{"compound": "SrSi2", "space_group": "#213", "system": "(0 0 1) facet, 9.7 Å thick", "method": "r2SCAN", "mean NN distance [Å]": 2.640, "z_max − z_min of the slab's atomic positions [Å]": 8.550, "minimum atomic pair distance r_min [Å]": 2.347}
{"compound": "WN", "space_group": "#186", "system": "(10-10) facet, 10.1 Å thick", "method": "PBE", "mean NN distance [Å]": 1.994, "z_max − z_min of the slab's atomic positions [Å]": 8.759, "minimum atomic pair distance r_min [Å]": 1.958}